| formula | symmetry | case | theory | cell volume per atom [Å³ per atom] |
|---|---|---|---|---|
| BaHfAsPO8 | Cm, no. 8 | +0.8% isotropic strain within the (100) plane | r2SCAN | 15.4 |
| VFe2Sn3 intermetallic | Cmmm, no. 65 | - | PBEsol | 18.0 |
| ScPtCuIn intermetallic | F-43m, no. 216 | - | r2SCAN | 16.9 |
| K2CN2 | I4/mmm | - | SevenNet-0 (machine-learned potential) | 24.4 |
| Zr5SnN8 (zirconium tin nitride) | F-43m, no. 216 | - | r2SCAN | 13.6 |
| HfMnO4 (hafnium manganese oxide) | P2_1/c, no. 14 | - | MACE-MPA-0 (machine-learned potential) | 11.3 |
| EuCu2Si2 | I4/mmm | at 8 GPa | PBEsol | 14.9 |
| Cu6CoNi | P-6m2 | - | PBEsol | 11.1 |
| Ta5Cr2 intermetallic | R-3m, no. 166 | - | r2SCAN | 16.2 |
| Fe3Ni5 intermetallic | R-3m, no. 166 | - | PBEsol | 10.7 |
| Co3Au3Sn2 intermetallic | Pm, no. 6 | -2% [010] uniaxial strain | PBEsol | 15.6 |
| Rb2CaMgBi2 | P-4m2 | - | PET-OMat-S+D3(BJ) (machine-learned potential) | 38.0 |